First-principles data

formula & symmetry & case & functional & volume [Å³ per atom] \\
\hline
CdCuZn2O4 & P2/m & at 8 GPa & GGA-PBEsol & 10.2 \\